Computed values

## niobium grain-boundary diffusion along the CSL Σ5 (210)[001] symmetric tilt boundary in face-centred cubic rhodium
DFT (PBEsol) results
remark: the same calculation in r2SCAN missed its lab check
ΔE<sub>seg</sub> (reference: most stable solute site in bulk Rh, negative = segregation favored): -0.17 eV